We ran MACE-MPA-0 (machine-learned potential) on MoAgNi$_2$ (space group No. 25) and found that its Hill shear modulus is 48.63 GPa, its polycrystalline Young's modulus (Hill) is 133.7 GPa, its ν (Hill average) is 0.374, its longitudinal sound velocity v$_l$ (polycrystalline) is 4.986 km/s, its transverse elastic wave velocity in the polycrystal is 2.235 km/s and its Debye temperature from elastic constants is 313.7 K. We ran PET-OMAD-S (machine-learned potential) on VNbGe4 (space group C2/m) and found that its Hill shear modulus is 95.86 GPa, its polycrystalline Young's modulus (Hill) is 233.8 GPa, its ν (Hill average) is 0.220, its longitudinal sound velocity v$_l$ (polycrystalline) is 5.800 km/s, its transverse elastic wave velocity in the polycrystal is 3.476 km/s and its Debye temperature from elastic constants is 462.7 K.